Calculated properties

[r2SCAN] Y4Co2Sn5 (C2/m): N(E_F) with SOC = 0.46 per eV per atom
[r2SCAN] GaTaO4 (Pna21): electron band mass = 1.40 mₑ
[r2SCAN+rVV10] BaTiSe3 (Cmc21): worst-axis ρ_0λ = 435 ×10⁻¹⁶ Ω m²
[r2SCAN+U] PdF2-type nickel difluoride: largest spin magnetic moment in an atom-centered sphere = 1.76 μ_B, mean spin splitting ⟨ΔE_s⟩ of the filled bands (topmost 1 eV) = 0.028 eV, average spin splitting in the lowest 1 eV of unoccupied states = 0.009 eV, relative energy of the lowest-lying non-altermagnetic spin structure (lowest altermagnet taken as zero) = 0.2 meV per magnetic atom [experiment: NiF2 (tetragonal, P42/mnm): ordered moment = 2 μB (for Ni, 23 K)]
[r2SCAN] Cu9Si2Sr (I41/amd, tetragonal): λ_dip (reflectance) = 520 nm, reflectivity at the bottom of the spectral dip = 49 %
[r2SCAN+rVV10] CsPbAs (R3m): first-neighbor distance r(Pb–As) = 2.83 Å, first-neighbor distance r(Cs–As) = 3.48 Å
[r2SCAN] Ni4PdIn (F-43m): nickel site moment = 0.46 μ_B
[r2SCAN] Al5Rh3 (Cmmm, orthorhombic): average QTAIM charge of Rh = -2.84 e, average QTAIM charge of Al = 1.70 e
[r2SCAN] AuCaO6Pt2 (Cmmm, orthorhombic): density of states at the Fermi level = 0.23 per eV per atom
[r2SCAN shifted to the HSE06 gap] MgPt2Sb2Ti (I-42d, tetragonal): n(E ⊥ c) at 589 nm = 4.68, n (E ∥ c, λ = 589 nm) = 4.76
[r2SCAN] Ca2Ir3Si (R-3m, rhombohedral): E_form = -0.7 eV per atom
[r2SCAN+rVV10] BrCuHgSe (Pmma, orthorhombic): number of 4p electrons per bromine atom in filled states = 5.6, Br 4p-band center vs. VBM (occupied states) = -3.32 eV
[r2SCAN] Ag3GaLa2 (Imm2, orthorhombic): number of 4s electrons per gallium atom in filled states = 1.3, occupied Ga 4s band centre relative to E_F = -6.32 eV, number of 4p electrons per gallium atom in filled states = 2.4, occupied Ga 4p band centre relative to E_F = -1.81 eV
[HSE06] O6Os2Zn (P42/mnm, tetragonal): calculated band-gap energy = 1.5 eV
[r2SCAN] CoVZr (Imma, orthorhombic): reflectivity (450 nm) = 58 %, reflectivity (550 nm) = 60 %, reflectivity (633 nm) = 62 %, reflectivity (650 nm) = 63 %
[r2SCAN+U] NaNi3O6 (C2/m, monoclinic): magnetic moment per atom = 0.1 μB per atom